Calculated properties

compound & space group & case & functional & remark & result \\
\hline
Al1 As2 In3 Sb2 & Pm & substitutional cadmium on the indium site (Cd$_{\mathrm{In}}$) (site 3 of 3), 1-in-12 replacement & r2SCAN & - & lattice parameter a 7.654 Å; lattice constant b 4.383 Å; lattice parameter c 7.648 Å; average distance from the dopant site to its 4 nearest neighbors 2.706 Å; ΔV/V (per-atom volumes) -0.416 % \\
Ag1 As1 O3 & C2/m & - & TASK & - & m$_{e}$* 0.32 m₀ \\
In1 Y2 Zn2 & P4/mbm & substitutional lutetium on the yttrium site (Lu$_{\mathrm{Y}}$), 1-in-12 replacement & PBEsol & - & average DOS within approximately ±0.4 eV of the Fermi level 0.751 states/eV per atom \\
Ge1 Pt1 Sc1 & Pnma & substitutional gold on the platinum site (Au$_{\mathrm{Pt}}$), 1-in-8 replacement & BEEF-vdW & - & average DOS within approximately ±0.4 eV of the Fermi level 0.433 states/eV per atom \\
HgTlF6 & P-1 & sheet, 2 layers & rev-vdW-DF2 & doubtful: the average over energy may be far from the value at the Fermi level itself, and can even change the other way & average DOS within approximately ±0.2 eV of the Fermi level 0.579 states/eV per atom \\
Sr2FeCoN4 & Cmc21 & - & PET-OMat-S (machine-learned potential) & - & incompressibility 91 GPa \\
In4Ga3AlSb8 & Cm & neutral In-on-Ga antisite (site 2 of 3), 32-atom cell, from the pure elements & r2SCAN+rVV10 & doubtful: it includes the strain energy of another functional's geometry & energy of formation -0.12 eV \\
C2 Ti1 V2 & Immm & - & MS-PBEl & - & average DOS within approximately ±0.2 eV of the Fermi level 0.380 states/eV per atom \\